r²SCAN with HSE06 band edges predicts that interstitial H in wolframite-type GaTaO4 in P2/c (remark: further charges may be stable) has a no. of unpaired e⁻ (charge +1) of 0.00 and a no. of unpaired e⁻ (charge 0) of 1.

r²SCAN gives the (100) surface of Ti2C in Fd-3m (ending in Ti2C over Ti2C) a mean tensile surface stress (τ$_{11}$ + τ$_{22}$)/2 of 1.7 N/m.

r²SCAN+rVV10 with HSE06 band edges predicts that the Ag vacancy in monoclinic SnHgAg$_2$Te$_3$S in No. 8 has a (0/-) defect level above the top of the valence band of 0.03 eV and a (0/-) defect level below the bottom of the conduction band of 0.52 eV.

r²SCAN predicts that a random alloy of Ga1.75Y0.25O3 in C2/m has a heat of mixing of 50.7 meV/atom, an interaction parameter of mixing Ω$_{mix}$ of 1.160 eV per shared site, a crystallographic density D$_x$ of 5.76 g/cm3 and a volume in excess of the Vegard's law prediction of 1.9 %.

r²SCAN gives the orthorhombic Nd$_2$Li$_2$Si$_3$ (001) surface in No. 63 (terminated by Li over Si) a mean tensile surface stress (τ$_{11}$ + τ$_{22}$)/2 of 1.8 N/m.

r²SCAN predicts that a randomly mixed alloy of Al$_{2.5}$Ir$_{1.5}$C$_3$ in No. 166 (remark: The cell didn't keep the structure that is given, since its atoms lie 0.32 Å (rms) from their sites, so its values are those of a distorted form) has an avg. interatomic distance for bonded Al–C pairs of 2.06 angstrom and an avg. interatomic distance for bonded Ir–C pairs of 2.16 angstrom.

r²SCAN with HSE06 band edges gives interstitial O in orthorhombic PdCaP$_2$O$_7$ in No. 74 (under the most favorable growth conditions for the defect) (remark: further charges may be stable) a formation energy with the Fermi level at midgap of 2.93 eV.

r²SCAN+rVV10 predicts that the neutral O vacancy in monoclinic C$_6$H$_8$CoO$_4$ in No. 15 (Wyckoff site 8f, x = 0.1, y = 0.07, z = 0.97, O-rich chemical potential) has a formation energy of 4.87 eV.

r²SCAN+U+rVV10 predicts that monoclinic NiBi$_2$F$_8$ in No. 12 has a formation energy relative to the convex hull of 113 meV/atom, a crystallographic density D$_x$ of 7.54 g/cm3 and a formation energy per atom including spin-orbit coupling of -2.331 eV per atom.

HSE gives Te incorporated on the Sb sublattice in cubic Cu$_3$Y$_3$Sb$_4$ in No. 220 a (+/0) defect level above the top of the valence band of 0.63 eV and a (+/0) defect level below the bottom of the conduction band of 0.00 eV.

r²SCAN+U predicts that the neutral O vacancy in tetragonal Ni$_2$MgO$_4$ in No. 88 (O-rich conditions) has a ΔM$_{tot}$ of 2 Bohr magnetons.

r²SCAN with HSE06 band edges predicts that Al on Zn's site in AgZn3GaS5 in P1 (site 1a at 0.5 0.34 1.0) has a (+/0) defect level above the top of the valence band of 2.82 eV and a (+/0) defect level below the bottom of the conduction band of 0.04 eV.